[DFT-HSE06] IrAl3 in P63/mmc, Sb substituting for Ir, 25% Sb: DOS within ~0.4 eV of EF = 0.204 states/eV per atom
[r²SCAN+SOC] Nb3Al5 in P4/mmm: DOS within ~0.4 eV of EF = 0.400 states/eV per atom
[DFT-PBEsol] Ni4Ga3Ge in #146, N_i^{0}, cell size N_atoms = 32: DOS within ~0.4 eV of EF = 0.331 states/eV per atom
[DFT-PBEsol] W, Gd_W, 1 of 32 replaced (remark: doubtful): DOS within ~0.4 eV of EF = 0.443 states/eV per atom
[r²SCAN+SOC] Ba2YPd3Sb4 in #21: DOS within ~0.4 eV of EF = 0.358 states/eV per atom
[DFT-HSE06] TiMoCu in P4/nmm, Ta substituting for Ti, 1 in 8: DOS within ~0.4 eV of EF = 0.385 states/eV per atom
[DFT-r2SCAN] TiTaIr2Co4 in #25: DOS within ~0.4 eV of EF = 0.854 states/eV per atom
[DFT-r2SCAN] Sc2Rh5CuB2 in #127, Cu_Rh^{0} (4-fold site), cell size N_atoms = 40: DOS within ~0.4 eV of EF = 0.448 states/eV per atom